oxygen on Ru(0001), after 1 L of O2 at 350 K
functional: kinetic Monte Carlo on PET-MAD (a learned potential)
oxygen coverage: 0.29 ML